Cr2OSBr2 (Pmmn), at 1.5 GPa by DFT (LDA) -> max. atomic spin moment ms 3.254 μB
Pd4ZnO8 (R-3m) by DFT-PBEsol -> electronic density of states near the Fermi level (within about 0.4 eV) 0.559 states/eV per atom